With DFT (PBE), we obtain for LiSr2Si3 (Fmmm) a net spin moment of 0.0 Bohr magnetons per atom.

With r2SCAN meta-GGA, we obtain for tetragonal copper iron selenide (CuFeSe₂) (P-42m) a maximum atomic magnetic moment μ_max of 3.29 μB, a saturation magnetization of 0.00 T and an energy gain of the FM state over the most stable alternative spin configuration of -374 meV per magnetic atom.

With r2SCAN+rVV10, we obtain for cubic EuPb₃ (Pm-3m) a formation energy of -0.5 eV per atom. Experiment gives it a formation enthalpy of -41.94 kcal/mol, or -0.4547 eV/atom (AuCu3 type, 298 K, DTA).

Calculations on calciborite (calcium metaborate) with HSE06 hybrid DFT yield a net spin moment of 0.0 Bohr magnetons per atom.

Calculations on LuOCl (P4/nmm) with r2SCAN meta-GGA yield a volume per atom of 16 Å³ per atom.

With r2SCAN meta-GGA, we obtain for triclinic LuCuAu₂Cl₆ (P-1) a volume per atom of 26 Å³ per atom.

Calculations on hexagonal cupric oxide (CuO) (P6₂22) with DFT (PBE) yield a net spin moment of 0.0 Bohr magnetons per atom.

With r2SCAN meta-GGA, we obtain for KAu4 (Cmcm) a mass density of 9.11 g/cc, an E_coh of 3.06 eV per atom and a Fermi-level density of states of 0.25 per eV per atom.